According to hybrid DFT (HSE06), ordered In0.75Ga0.25Sb(101) surface (I-42m, No. 121) (top layer Sb, then In, from the bulk band edges) has an EA of 4.14 eV.
According to hybrid DFT (HSE06), AgGaGeSe4(110) surface (I-4, No. 82) (top layer a half layer of Se, then Ge, from the bulk band edges) has an EA of 4.05 eV.
At the DFT (r2SCAN) level, BaGa2SiS6(010) surface (P1, No. 1) (top layer S, then Ba, from the bulk band edges) shows an EA of 2.55 eV.
According to DFT (r2SCAN), the (110) surface of tetragonal SrSnO3 (I4/mcm) (ending in O over Sn2O2, from the bulk band edges) has an EA of 3.63 eV.
According to DFT (r2SCAN), KBi2CuS4(110) surface (Cmc21, No. 36) (top layer S, then K, from the bulk band edges) has an EA of 3.70 eV.
According to DFT (r2SCAN), ferroelectric potassium dihydrogen phosphate(110) surface (top layer H, then HO2, from the bulk band edges) has an EA of 0.84 eV.
According to DFT (r2SCAN), Sr2Zn2As3(010) surface (C2/m, No. 12) (top layer Sr2Zn2As3, then Sr2Zn2As3, from the bulk band edges) has an EA of 2.94 eV.
According to DFT (r2SCAN), the (10-2) surface of SrMgP3O2N5 (P21/c) (ending in PN over O, from the bulk band edges) has an EA of 0.89 eV.
At the hybrid DFT (HSE06) level, AgGaSeS(110) surface (I212121, No. 24) (top layer S, then AgGa, from the bulk band edges) shows an EA of 4.48 eV.
At the r2SCAN+rVV10 level, PbTe2(111) surface (Pa-3, No. 205) (top layer a half layer of Pb, then Te, from the bulk band edges) shows an EA of 3.24 eV.
At the DFT (r2SCAN) level, the (001) surface of orthorhombic KCdF3 (Pnma) (ending in 2 F over F, from the bulk band edges) shows an EA of 3.29 eV.
At the hybrid DFT (HSE06) level, Cu5O2(PO4)2(001) surface (P-1, No. 2) (top layer 2 O, then Cu, from the bulk band edges) shows an EA of 4.59 eV.
At the DFT (r2SCAN) level, Mg6Sn2Ge(110) surface (Immm, No. 71) (top layer 3 Mg, then Sn2Ge, from the bulk band edges) shows an EA of 2.90 eV.
According to hybrid DFT (HSE06), Sr2MnTeO6(101) surface (I4/m, No. 87) (top layer a half layer of Mn, then O, from the bulk band edges) has an EA of 1.39 eV.
According to DFT (r2SCAN), Pr6N3S4Br(101) surface (Pnma, No. 62) (top layer Pr, then Pr2NS2Br, from the bulk band edges) (remark: 4f levels left out) has an EA of 3.32 eV.
According to hybrid DFT (HSE06), Y3In5S12(001) surface (P21/m, No. 11) (top layer S, then InS, from the bulk band edges) has an EA of 4.64 eV.